Calculated properties

formula & space group & case & functional & remark & result \\
\hline
Σ3 (11-1)/(-1-15)[1-10] asymmetric tilt grain boundary in rock-salt TaC & - & - & LAK + Landauer transport & the same calculation in r2SCAN missed its lab check on pure metals' clean boundaries & specific resistance 2.83 fΩ m²; mean electron reflection probability (incident from the (11-1) grain) 76.8 %; mean electron reflection probability (incident from the (-1-15) grain) 73.9 %; Landauer conductance per area 0.2661 ×10¹⁵ S/m² \\
the gas-phase dissociation InMe2(acac)⁺ → InMe(acac) + CH3⁺ & - & acac: acetylacetonato & ωB97M-V//ωB97X-D3(BJ) & not checked against measurements & dissociation energy at 0 K 4.71 eV \\
bare (001) face of tetragonal-phase SrTiO$_{3}$, terminated by a SrO plane & - & etch step *Sr + *OH + HF(g) → *Sr-F + H2O(g) (HF turning OH into H2O, with its F going to Sr; once the site has reacted with 1 HF), 1.21 nm² surface cell & ωB97M-V//r²SCAN+rVV10 & not checked against measurements; a higher saddle may lie on the way; a lower path may exist; the saddle covers only a later part of the step & activation barrier (from the start of the path) 0.20 eV; transition-state energy (relative to the separated reactants) -1.04 eV; overall barrier (largest rise from any state to a later one, desorption included) 1.01 eV \\
Ir(111)-(2×2) with 0.25 ML of O in fcc sites & - & Si atom (bonded to 2 N and 2 C) of intact adsorbed SiMe2(NMe2)2, θ = 0.98 nm⁻² & RPBE ΔSCF on r²SCAN+rVV10 geometries & not checked against measurements; the hole is probably overscreened in this small cell & core-level Si 2p3/2 binding-energy shift (relative to Si bonded to 2 N and 2 C in gaseous SiMe2(NMe2)2, after adding the adsorbate-free surface's work function) 0.59 eV \\
indium gallium zinc oxide & No. 160 & substitutional barium on the indium site (BaIn) & DD-RSH-CAM & a lower state may be missing; the carriers may be the host's own; a charge may not be stable; a further charge may be stable; this method missed its lab check & highest stable charge 1 e \\
second transition state in the aqueous oxidation of the Ge-H bond of GeH(SiH3)F-H (a cluster model of SiGe) by HO2⁻ & - & 3 further explicit waters, etchant at 1 mol/L, multistep oxidation; at this point: H-O forms, Ge-H breaks, O-O breaks and H transfer & B3LYP-D4/C-PCM & - & Ge-H distance (bond to the leaving group) 1.702 Å; magnitude of the imaginary frequency 826 cm-1 \\
indium arsenide & No. 216 & 90-degree Shockley partial, Burgers vector 1/6⟨112⟩, line along ⟨110⟩, glide plane (111), core structure: glide set, with the single-period reconstruction, dipole array with cores 21 Å apart & r²SCAN & not checked against measurements & shortest In-As bond (at the As core) 2.59 Å; longest In-As bond (at the As core) 2.78 Å; As-As bond length (at the As core) 2.50 Å \\
interstitial F in a non-crystalline In-Ga-Zn mixed oxide (In:Ga:Zn = 5:1:6 by moles of metal) & - & fluoride site at q = -1, F–Zn bond lengths 1.95, 2.10 and 2.32 Å, E$_{F}$ at the CBM, referenced to ½F$_{2}$ & r²SCAN & a learned potential made the glass; not checked against measurements; one site in one model & formation energy (charge -1) -2.99 eV \\
the gas-phase dissociative electron attachment e⁻ + AsCl2(OtBu) → AsCl2⁻ + OtBu & - & - & B2GP-PLYP-D3(BJ)//ωB97X-D3(BJ) & not checked against measurements; a ground state's spin is unsure & thermochemical threshold energy at 0 K 1.51 eV \\
amorphous In-Ga-Zn oxide (In:Ga:Zn = 2:1:2) & - & In atom (neighbours O at 2.11, 2.16, 2.16, 2.33 and 2.37 Å; H at 1.81 Å; nearest metal Zn at 3.00 Å; 1.81 Å from the defect) at interstitial H (charge -1; as H on metal; nearest metals In at 1.8 Å, In at 2.0 Å, In at 3.0 Å, Ga at 3.0 Å and Zn at 3.2 Å) & HSE06 ΔSCF on r²SCAN geometries & not checked against measurements; a learned potential made the glass; usually not the lowest form at this charge; without the cell's charged background, about 0.2 eV higher per unit of positive charge & core-level In 3d binding-energy shift (relative to its element's mean in the defect-free film) -0.20 eV \\
bare NiAl(110) surface & - & F atom (bonded to Al of the surface) of reacted CF (split into C (on Al and Ni) and F (on Al)), θ = 1.08 nm⁻² & r²SCAN ΔSCF on r²SCAN+rVV10 geometries & its lab check passed, but had no case like this; other products may be lower & core-level F 1s binding energy (from the Fermi level, calibrated to one measured line) 683.36 eV \\
S substituting for Ni at the coincidence interface of Pnma NiSi(010) with Ta-terminated WC-type TaN(0001) & - & area per solute 1.42 nm², supercell with 5:19 surface cells, rotation angle 7.4°, in-plane strains in TaN of 3.5% and -3% & r²SCAN & this method missed its lab check; an idealized interface, with no sites tried inside the TaN; the host has moments that may be an artifact; the conductor would break within itself first & Rice-Wang change in the work of separation per solute atom (negative if embrittling) (solute on the NiSi fracture surface) -2.47 eV; change in the work of separation per area (solute on the NiSi fracture surface) -0.28 J/m² \\
a regular O atom near the interface of amorphous Al2O3 on amorphous InGaZn4O7 & - & 2.2 Å into the amorphous InGaZn4O7 from interface 1, total charge +1, reaction: O-H → H on another O, sought towards the channel's middle & HSE06 & one path at one site in one model; not checked against measurements & forward barrier 0.15 eV; reverse barrier 0.94 eV; reaction energy (final less initial state) -0.79 eV \\
rutile TiO$_{2}$ supercell (8 formula units) containing 2 oxygen vacancies and 4 Al substituting for Ti & - & lowest-energy configuration found, relaxed to zero stress, space group P1, ideal rutile axes with a ≤ b, single domain at 0 K and constant strain & PBEsol & the same calculation in r2SCAN+rVV10 missed its lab check; the rutile cell is probably only metastable; undoped rutile TiO2 comes out much too soft & permittivity between fields of ±1 MV/cm (along b) 27.5; polarization induced by 1 MV/cm (along b, in the stiffer sense) 2.32 μC/cm²; energy density stored at 1 MV/cm (along b, in the stiffer sense) 1.16 J/cm³; polarization induced by 1 MV/cm (along b, in the softer sense) 2.38 μC/cm²; energy density stored at 1 MV/cm (along b, in the softer sense) 1.20 J/cm³ \\
ruthenium monosilicide & No. 221 & free-standing [110] nanowire (d = 0.55 nm), 8 atoms per unit cell, composition Ru$_{4}$Si$_{4}$ & PBEsol on rescaled r²SCAN geometries & - & density of states at the Fermi level 0.763 states/(eV atom) \\
clean NiSi(010) (Pnma setting, b the shortest axis) & - & F atom (bonded to Si of the surface) of reacted BF3 (split into BF2 (on Si) and F (on Si)), θ = 0.89 nm⁻² & r²SCAN on r²SCAN+rVV10 geometries & the thin slab distorts; the surface is metastable, as it has a lower form; other products may be lower & Bader charge of F (ground state) -0.87 e; Bader charge of F (with the core hole, counting its charge) -0.08 e; adsorbate's gain of Bader electrons with the core hole (which overstates the charge transfer) 0.25 \\
tetragonal SnO$_{2}$ (P42/mnm) with 4.17% of the Sn atoms replaced by P (1.1×10²¹ cm⁻³) & - & periodically repeated neutral dopants, lattice constants fixed at the undoped r2SCAN values, no SOC & TASK on r²SCAN geometries & the same calculation in HSE06 missed its lab check & calculated change in the band gap (undoped host with as many electrons in jellium) -0.021 eV; rise of the absorption edge (undoped host with as many electrons in jellium) 1.390 eV; optical effective mass (undoped host with as many electrons in jellium) 0.412 m_e; unscreened plasma energy (undoped host with as many electrons in jellium) 1.96 eV \\
monoclinic zirconia & - & nitrogen at an interstitial site (N$_{i}$), charge state +2, total spin 1/2, approximate point group C1 & PBEsol on HSE06 geometries & - & net spin on all the N atoms 0.60 electrons; net spin on all the O atoms 0.37 electrons; net spin on all the Zr atoms 0.04 electrons \\
sodium gold germanide (NaAuGe) & No. 44 & r2SCAN-relaxed structure, a < b < c & HSE06 & - & ballistic conductance per area (across the (111) plane) 0.433 ×10¹⁵ S/m² \\
wurtzite AlN & P63mc & Ca on Al's site, in its lowest form at each charge & DD-r²SCAN & not checked against measurements & lowest principal value of the elastic dipole (positive if it expands the crystal) (charge 0) 14.0 eV; middle principal value of the elastic dipole (positive if it expands the crystal) (charge 0) 18.2 eV; highest principal value of the elastic dipole (positive if it expands the crystal) (charge 0) 18.7 eV \\
bare (111) face of copper & - & RuO4 adsorbed on a full inhibitor layer of benzenethiol (bound by PhSH → C6H5S* + ½ H2; 5.4 per nm²), 1.48 nm² supercell & transition-state theory on r²SCAN+rVV10 & not checked against measurements; the adsorbed precursor is ionized, so this holds only at about one per cell; with estimated vibrations & Arrhenius activation energy of molecular desorption (250 °C) 0.82 eV; log10 of the prefactor of molecular desorption in s⁻¹ (250 °C) 15.4; log10 of the rate constant of molecular desorption in s⁻¹ (150 °C) 5.6; log10 of the rate constant of molecular desorption in s⁻¹ (250 °C) 7.5; log10 of the rate constant of molecular desorption in s⁻¹ (350 °C) 8.8 \\
I in place of one Si atom 0.3 Å below the Si-terminated C49-TiSi2(021) surface & - & axes a < c < b, I relaxes off the site & rev-vdW-DF2 & the real surface would probably be partly covered by its own adatoms & height of I above the clean surface's top atoms 0.54 Å; displacement of I from the lattice site 0.83 Å; distance from I to the nearest Ti 3.02 Å; distance from I to the nearest Si 3.22 Å; Bader charge of I -0.46 e; largest displacement of a host atom 0.13 Å \\
yttrium magnesium germanide (Y$_{2}$MgGe$_{2}$) & No. 127 & relaxed using the r2SCAN functional & PBEsol + Boltzmann transport with a constant relaxation time & the same calculation in r2SCAN missed its lab check on Hall coefficients for a constant mean free path & ordinary weak-field Hall coefficient at 295 K (negative if electron-like) (field along a) 0.556 ×10⁻¹⁰ m³/C; ordinary weak-field Hall coefficient at 295 K (negative if electron-like) (field along c) 18.2 ×10⁻¹⁰ m³/C; ordinary weak-field Hall coefficient at 295 K (negative if electron-like) (averaged over directions) 6.42 ×10⁻¹⁰ m³/C \\
low quartz (silica) & - & complex of substitutional germanium on the silicon site and a vacancy on the oxygen sublattice (GeSi–VO), in the q = 0 charge state & r²SCAN & - & Bader charge of Si (one atom 1.9 Å from the defect's centre) 2.77 e; Bader charge of O (mean over 2 atoms 2.1 Å from the defect's centre) -1.47 e; Bader charge of O (one atom 2.2 Å from the defect's centre) -1.48 e; Bader charge of O (mean over 2 atoms 2.8 Å from the defect's centre) -1.62 e; Bader charge of O (one atom 2.9 Å from the defect's centre) -1.63 e; Bader charge of Si (one atom 3.3 Å from the defect's centre) 3.25 e \\
the gas-phase dissociation BaI2⁻ → BaI⁻ + I & - & - & ωB97M-V//ωB97X-D3(BJ) & not checked against measurements & dissociation energy at 0 K 3.78 eV \\
carbon-doped oxide (SiCOH) with two CH3 for every three Si (amorphous Si$_{27}$C$_{18}$O$_{45}$H$_{54}$ model) & - & reaction Si-CH3 + H2S → Si-SH + CH4 of one molecule with one Si-CH3 bond, single typical site: bond length 1.85 Å, Si under attack with 3 O and 1 C neighbors, departing C with 3 H and 1 Si neighbors and angles to the bond of 108°, 112° and 113° & transition-state theory on r²SCAN+rVV10 & not checked against measurements; the glass is a bond-switching model; may be several orders of magnitude too high; no tunnelling or back reaction & log10 of the rate constant in s⁻¹ (once the molecule is beside the bond, 25 °C) -32.1; log10 of the rate per bond in s⁻¹ (in equilibrium with the gas at 1 bar, 25 °C) -35.2 \\
gas-phase dissociative electron attachment e⁻ + Si(iBu)Cl3 → Si(iBu)Cl2 + Cl⁻ & - & - & r²SCAN-D4//ωB97X-D3(BJ) & not checked against measurements & thermochemical threshold energy at 0 K 1.07 eV \\
a Si dangling bond (backed by three N) near the interface of Si3N4 on the polar faces of Al0.25Ga0.75N & - & 1.0 Å into the amorphous Si3N4 from interface 2, the N face, (000-1), of Al0.25Ga0.75N against Si3N4, total charge 0, reaction: Si• + HF → Si-F + H & LC-ωPBE & one path at one site in one model; the released atom ends up bonded, not free; the start is hardly a minimum; not checked against measurements & forward barrier 0.01 eV \\
gaseous B(CF3) & - & name: (trifluoromethyl)boron & r²SCAN-D4//ωB97X-D3(BJ) & this method's mean absolute error is over its lab check's limit & vertical ionization energy 9.89 eV \\
aqueous cleavage of the Si-N bond of Si(NHSiH3)3-NH2 (a cluster model of silicon nitride) by NH2OH (by its O) & - & 3 additional explicit water molecules, 1 M etchant, associative mechanism & PBE0-D3(BJ)/SMD//B3LYP-D4 & this method missed its lab check; ωB97M-V's Si-N barriers are far below those from measured etch rates & Gibbs energy barrier at 25 °C (largest rise from the reactants or any minimum reached first) 67.4 kJ/mol; log10 of the Eyring rate per bond in s⁻¹ (25 °C, 1 mol/L of etchant) 1.0 \\
gaseous MoCl3(OMe)⁻ & - & quartet, anion of: trichloro(methoxo)molybdenum & ωB97X-D3(BJ) & - & zero-point energy 1.219 eV \\
reaction Zr(Cp)* → Zr(cyclo[CCHCHCHCH])* + H* on Si-terminated ZrSi2(021) (axes c < a < b) & - & - & harmonic transition-state theory on rev-vdW-DF2 & this method missed its lab check on barriers & log10 of the forward rate constant in s⁻¹ (200 °C) -5.3; log10 of the forward rate constant in s⁻¹ (300 °C) -2.3; log10 of the forward rate constant in s⁻¹ (400 °C) -0.1; log10 of the backward rate constant in s⁻¹ (300 °C, per site at unit coverages) 0.4 \\